First-principles data

- indium arsenide [F$\bar{4}$3m], perfect a/2⟨110⟩ edge dislocation with a ⟨110⟩ line on {001}, Burgers vector 1/2⟨110⟩, line along ⟨110⟩, glide plane (001), core structure: 5/7 ring, dipole array with cores 21 Å apart: DFT (r2SCAN) (remark: not checked against measurements; the cell has little or no gap, so it may not be converged; the crystal between the cell's cores is strongly sheared) shortest In-As bond (at the As core) 2.56 Å, longest In-As bond (at the As core) 2.81 Å, As-As bond length (at the As core) 2.48 Å
- alpha-silicon nitride [P31c], selenium dopant on a nitrogen site, 6c site, 3-fold coordinated by silicon, average site–Si distance 1.73 Å: r²SCAN with HSE06 band edges (remark: a charge may not be stable; the host's gap may be too narrow; this method missed its lab check) transition level above valence band (-1/-2) 4.96 eV, transition level below conduction band (-1/-2) 1.17 eV
- clean TiN(100), Cl atom (bonded to Ti of the surface) of adsorbed atomic Cl, adsorbed at a surface density of 0.86 × 10¹⁴ per cm²: RPBE ΔSCF on r²SCAN+rVV10 geometries (remark: not checked against measurements) core-level Cl 2p3/2 binding-energy shift (relative to Cl bonded to H in gaseous HCl, after adding the adsorbate-free surface's work function) -6.65 eV
- step NH$_3$* + Br* → NH$_2$* + HBr* on the Al-terminated γ-TiAl(110) surface: harmonic transition-state theory on RPBE//rev-vdW-DF2 log10 of the backward rate constant in s⁻¹ (300 °C, per site at unit coverages) 8.6
- amorphous Si2N2O, one He atom, at one cell's lowest site, centred 2.76 Å from the nearest atom of the undisturbed glass, closest contact He to N 2.78 Å: r²SCAN+rVV10 (remark: not checked against measurements; a learned potential made the glass) solution energy (from the free gas, negative if bound) 0.01 eV, zero-point correction to the solution energy 0.03 eV
- amorphous GaZnO_x (Ga/Zn = 1/2), Zn atom (bonded to 4 O and 1 H; to 4 O without the defect; 1.70 Å from the defect) at interstitial H (charge -1; as H on metal; nearest metals Zn at 1.6 Å, Zn at 1.7 Å, Zn at 2.9 Å, Ga at 3.0 Å and Zn at 3.2 Å): DFT (r2SCAN) (remark: such values missed their lab check; a learned potential made the glass; usually not the lowest form at this charge) quadrupole coupling C_Q of ⁶⁷Zn 15.5 MHz, field-gradient asymmetry η 0.46
- amorphous phase of InGaZnO$_4$ (270 K/ps quench), Zn atom (bonded to 5 O; 3.71 Å from the defect) at an O vacancy (charge +2; the missing O was bonded to 1 In, 1 Ga and 1 Zn; nearest metals Ga at 1.7 Å, Zn at 2.4 Å, In at 2.9 Å, Zn at 3.1 Å and In at 3.6 Å): LAK on r²SCAN geometries (remark: such values missed their lab check; a learned potential made the glass; the structure isn't a minimum in HSE06) quadrupole coupling C_Q of ⁶⁷Zn 7.7 MHz
- amorphous phase of In-Ga-Zn-O with 5:1:6 cation stoichiometry, In atom (bonded to 6 O; 3.61 Å from the defect) at an O vacancy (charge +2; the missing O was bonded to 4 In; nearest metals In at 1.8 Å, In at 2.2 Å, In at 2.2 Å, In at 2.8 Å and In at 3.6 Å): HSE06 on r²SCAN geometries (remark: such values missed their lab check, which had only other elements; a learned potential made the glass; includes a lasting rearrangement of the glass) quadrupole coupling C_Q of ¹¹⁵In 264 MHz
- thermal ALD of NiAl on Al/Ni-terminated NiAl(110) from Ni(PF3)4, then AlH3(N(CH3)3), doses: 10 Pa for 2 s then 100 Pa for 10 s, with 5 s purges: a mean-field microkinetic model on r²SCAN+rVV10//rev-vdW-DF2 (worse than guessing on published processes) (remark: this model missed its lab check; the cycles deposit an excess of the co-reactant's metal, with solid C favoured; the co-reactant alone keeps depositing its own metal) net Al growth per cycle (300 °C) 95000 atoms/nm², net Ni growth per cycle (300 °C) 0.00 atoms/nm², net Al growth per cycle (400 °C) 1.1e+07 atoms/nm², net Ni growth per cycle (400 °C) 0.00 atoms/nm²
- surface reaction Si(CH$_3$)$_3$(OC(CF$_3$)(CHC(CF$_3$)(O)))(ads) → Si(CH$_3$)$_2$(OC(CF$_3$)(CHC(CF$_3$)(O)))(ads) + CH$_3$(ads) on Ir(111): rev-vdW-DF2 (remark: not checked against measurements) reaction energy (each species adsorbed separately) -0.79 eV
- SiClI$_2$_ad → SiI$_2$_ad + Cl_ad on RhSi(011) (MnP-type, Si-terminated, axes b < a < c): harmonic transition-state theory on optB88-vdW//rev-vdW-DF2 (remark: the same calculation in rev-vdW-DF2 missed its lab check on barriers; a reactant or product has no intact minimum) log10 of the backward rate constant in s⁻¹ (300 °C, per site at unit coverages) 5.7
- copper [Fm$\bar{3}$m], freestanding 0.76-nm-thick (110)-oriented thin film, thickness: 6 atomic layers, top-side adsorbate: ordered F at 5.5 atoms/nm², temperature: 300 K, transport direction: [1$\bar{1}$0], partitioning: atomic-sphere projection: DFT (r2SCAN) share of the ballistic conductance (on the adsorbed F) 2.4 %, share of the ballistic conductance (layer 1 from the top) 17.4 %, share of the ballistic conductance (layer 2 from the top) 15.8 %, share of the ballistic conductance (layer 3 from the top) 16.0 %, share of the ballistic conductance (layer 4 from the top) 16.6 %, share of the ballistic conductance (layer 5 from the top) 16.1 %
- 4H-silicon carbide [P6$_3$mc], complex of a silicon-on-carbon antisite defect and a chlorine dopant on a carbon site, 4H polytype, charge +3, C1 symmetry, local vibrational mode: the highest of 2, in a phonon gap: DFT (r2SCAN) (remark: its lab check passed, but had no case like this) isotope shift of the harmonic wavenumber (³⁰Si in place of ²⁸Si at the defect's Si) -9.6 cm-1
- wurtzite AlN with Sc on 25% of the cation sites, (0001) film at +2% biaxial strain, one quasi-random Al36Sc12N48 cell: HSE06 on r²SCAN+rVV10 geometries (remark: this method missed its lab check) computed band gap (counting any defect levels) 4.36 eV
- aqueous cleavage of the Ge-F bond of [GeF5-F]²⁻ by water, 3 further explicit waters, in pure water, dissociative path: LC-ωPBE-D3(BJ)/SMD//B3LYP-D4 (remark: this method missed its lab check; continuum solvation is poor at so high a charge) Gibbs energy of the reactant complex relative to the separated reactants (25 °C) 13.3 kJ/mol, Gibbs energy of the first transition state relative to the separated reactants (Ge-F breaks, 25 °C) 96.0 kJ/mol, Gibbs energy of the intermediate relative to the separated reactants (with the bond broken and nothing in its place, 25 °C) 90.2 kJ/mol, Gibbs energy of the product complex relative to the separated reactants (25 °C) 34.5 kJ/mol
- monoclinic (P21/c) HfO2 with Er on 6.25% of the cation sites and compensating vacancies on 1.56% of the O sites, clamped to the polar phase's (001) plane at 0% biaxial strain, in its own lowest orientation, one quasi-random Hf30Er2O63 cell: HSE06 on r²SCAN+rVV10 geometries (remark: not checked against measurements; 4f levels left out) computed band gap (counting any defect levels) 5.37 eV